Formula  Space group  Theory  Remark  DD-r2SCANH minimum direct gap minus fundamental gap [eV]
Ga4O2(BO4)(BO3)  Pmn21  DD-r²SCANH with spin-orbit coupling  -  0.05
CuC2H4SI  P4/n  DD-r²SCANH with spin-orbit coupling  -  0.16
CuBC4N4  P-43m  DD-r²SCANH with spin-orbit coupling  -  0.14
SnSiO3  P2/c  DD-r²SCANH with spin-orbit coupling  -  0.00
NaBiO2  C2/c  DD-r²SCANH with spin-orbit coupling  -  0.00
Zn2VN3  Cmc21  DD-r²SCANH with spin-orbit coupling  -  0.17
SmScO3  Pnma  DD-r²SCANH  4f levels left out  0.00
Li10Mg4O9  P42/nmc  DD-r²SCANH  -  0.00